Simulation summary

Crystal  System  Theory  Remark  Result
Co(CH$_2$CCH$_2$)(CO)$_3$(a) → Co(CH$_2$CCH$_2$)(CO)$_2$(a) + CO(a) on the cobalt (0001) surface  -  optB88-vdW//rev-vdW-DF2  the same calculation in rev-vdW-DF2 missed its lab check  activation barrier from the adsorbed reactant 0.14 eV
*CH$_2$CNH → *CH$_2$CN + *H on CoSi$_2$(111) (Si-terminated)  -  rev-vdW-DF2  this method missed its lab check  activation barrier from the adsorbed reactant 1.43 eV; energy of the transition state relative to the gas-phase reactant -0.79 eV
hydrogen transfer from CH$_2$CCHCC* to the Sc/Si-terminated ScSi(010) surface (c < a < b axis convention) to give CHCCHCC* and H*  -  r2SCAN+rVV10//rev-vdW-DF2  the same calculation in rev-vdW-DF2 missed its lab check  activation barrier from the adsorbed reactant 1.13 eV
the reaction RuO4* → RuO3* + O* on Ru(0001) precovered with 7.9 NH per nm²  1.02 nm² cell  optB88-vdW//rev-vdW-DF2  the same calculation in rev-vdW-DF2 missed its lab check on clean surfaces' barriers; the layer rearranges into a higher form than its reference, and a lower one may exist; an adsorbed state may be short-lived; the top lies below the separated reactants or products  activation barrier from the adsorbed reactant -0.04 eV
splitting of surface-bound MoCl$_5$ into adsorbed MoCl$_4$ and one chlorine adatom on the silicon-terminated (112) face of tetragonal MoSi$_2$ precovered with 19.4 molybdenum atoms per square nanometer  supercell area of 1.24 nm²  RPBE//rev-vdW-DF2  the surface itself rearranges; the layer rearranges into a lower form than its reference; an adsorbed state may be short-lived; it may split as it lands; the saddle has no imaginary mode on a rigid slab; further bonds break past the saddle  activation barrier from the adsorbed reactant 0.24 eV
*AlHI$_2$ → *AlI$_2$ + *H on Al$_3$Ti(110) (Al-terminated)  -  r2SCAN+rVV10//rev-vdW-DF2  the same calculation in rev-vdW-DF2 missed its lab check  activation barrier from the adsorbed reactant 0.44 eV; energy of the transition state relative to the gas-phase reactant -2.05 eV
the reaction Ni(CH2CHCH2)* → Ni* + CH2CHCH2* on Al/Ni-terminated NiAl(110)  -  optB88-vdW//rev-vdW-DF2  the same calculation in rev-vdW-DF2 missed its lab check  activation barrier from the adsorbed reactant 1.29 eV
decomposition of surface-bound MoF$_2$ to surface-bound MoF and F on Mo(110) with 8.0 coadsorbed N atoms per nm²  supercell area of 1.12 nm²  rev-vdW-DF2  this method missed its lab check on clean surfaces' barriers; the surface itself rearranges; only an estimate, as no saddle converged  activation barrier from the adsorbed reactant 0.26 eV; reverse activation barrier from the separately adsorbed products 0.15 eV; energy of the transition state less that on the clean surface, both relative to the gas -0.66 eV
the reaction AlH(CH3)2* → AlH(CH3)* + CH3* on Al-terminated θ-CuAl2(001)  -  RPBE//rev-vdW-DF2  -  activation barrier from the adsorbed reactant 0.28 eV; energy of the transition state relative to the gas-phase reactant -0.69 eV
*Ta(CH$_2$)(CH$_3$)$_2$Cl$_2$ → *Ta(CH$_3$)$_2$Cl$_2$ + *CH$_2$ on the Si-terminated (10-12) facet of TaSi$_2$  -  RPBE//rev-vdW-DF2  the barrier may be far too high, as the path may not begin at the reactant's lowest pose  activation barrier from the adsorbed reactant 1.24 eV
*TiF$_4$ → *TiF$_3$ + *F on C54-TiSi$_2$(111) (Si-terminated)  -  rev-vdW-DF2  this method missed its lab check; an earlier saddle may be higher  activation barrier from the adsorbed reactant 0.17 eV; energy of the transition state relative to the gas-phase reactant -0.05 eV
the reaction cyclo[CH2CH2CH2CH2CH2]* → cyclo[CH2CH2CH2CH2CH]* + H* on Si-terminated PtSi(011) (axes b < a < c)  -  optB88-vdW//rev-vdW-DF2  the same calculation in rev-vdW-DF2 missed its lab check  activation barrier from the adsorbed reactant 1.25 eV; energy of the transition state relative to the gas-phase reactant 0.72 eV